DFT results

[DFT-HSE06] Br4MnRb2 [I4/mmm] (remark: not the ground state): formation energy = -1.7 eV/atom
[DFT-HSE06] GaLiSe4Zn2 [I-42m] (remark: without LO-TO splitting): highest zone-center phonon = 353 cm-1
[DFT-HSE06] AuCs2F6Pb [Fm-3m]: lowest optical phonon at the zone centre (negative if imaginary) = 51.99 cm⁻¹
[HSE06+BSE] Cs3S2Se2Ta [Fmm2]: binding energy of the lowest direct exciton = 1.321 eV, energy of the lowest bright exciton = 2.372 eV
[PBEsol+DMFT] Cu2Sb-type AlGeMn [P4/nmm], at 15 GPa: largest lasting moment of a d shell in the paramagnet = 1.790 μB, largest instantaneous moment of a d shell = 2.465 μB
[SOGGA] Ga3Ge2O14SbSr3 [P321] (remark: doubtful: it includes the strain energy of another functional's geometry): formation energy = -2.2 eV/atom
[DFT (LDA)] Au3In2Sb5 [R3m] (remark: doubtful: it includes the strain energy of another functional's geometry): formation energy = 0.1 eV/atom
[DFT-r2SCAN] In2GaAlP3Sb [Cm], -2% biaxial strain in the (001) plane: volume = 24 Å³/atom
[SevenNet-0+D3(BJ) (machine-learned potential)] AuCl2CuS4 [C2]: volume = 23 Å³/atom
[r²SCAN+D3(BJ)-ATM] B2LuO6Sc [R-3], with the lattice vectors of LuAlB2O6: mean electronic relative permittivity = 3.516, long-wavelength refractive index (mean over directions) = 1.875, birefringence (extraordinary less ordinary index) = -0.077
[MACE-MPA-0 (machine-learned potential)] GaAlN2 [R-3m], +2.25% uniaxial strain along [0001]: volume = 9 Å³/atom
[DFT-PBEsol] Ag4In2La [I4/mmm]: resistivity at 300 K = 22 μΩ cm